Simulation summary

2H-CuInO2 in P63/mmc, (11-20) surface, 8.4 Å film / PBEsol+D3 (remark: doubtful: it includes the strain energy of another functional's geometry) / surface energy per unit area: 1.3 J m-2
IrO2 in P42/mnm, (001) surface, 6.3 Å film / GGA-PBE (remark: doubtful: it includes the strain energy of another functional's geometry) / surface energy per unit area: 2.3 J m-2